Calculated properties

At the r2SCAN+rVV10 level, AlMe2Cl adsorbed on fluorinated wurtzite ZnO(10-10), with 11.9 F per nm² (coverage 0.75 per nm², reacted: split into AlC2H6 (on F, O and Zn) and Cl (on Zn), 1 Al-Cl bond opened) (remark: not checked against measurements; counts from the monomer, though the vapour can be largely dimers; the surface is metastable, as it has a lower form; other products may be lower) shows an adsorption energy with surface reaction, referenced to the gas-phase molecule (exothermic negative) of -2.41 eV.
At the r2SCAN+rVV10 level, H2S adsorbed on bare 4H-SiC(11-20) (coverage 0.93 per nm², reacted: split into SH (on Si) and H (on C), 1 S-H bond opened) (remark: this method missed its lab check; other products may be lower) shows an adsorption energy with surface reaction, referenced to the gas-phase molecule (exothermic negative) of -3.09 eV.
According to r2SCAN+rVV10, CF2 adsorbed on Si(100)-(2×1), with one NH2 and one H on each dimer, and every NH2 on the same side of the row (coverage 0.85 per nm², reacted: CHF2 (with H from the surface, on N)) (remark: not checked against measurements; other products may be lower) has an adsorption energy with surface reaction, referenced to the gas-phase molecule (exothermic negative) of -2.93 eV.
At the rev-vdW-DF2 level, PH3 on clean C54-TiSi2(001) (coverage 0.64 per nm², reacted: split into PH2 (on Si and Ti) and H (on Si and Ti), 1 P-H bond opened) (remark: not checked against measurements; the thin slab distorts; the surface is metastable, as it has a lower form; other products may be lower) shows an adsorption energy with surface reaction, referenced to the gas-phase molecule (exothermic negative) of -1.38 eV.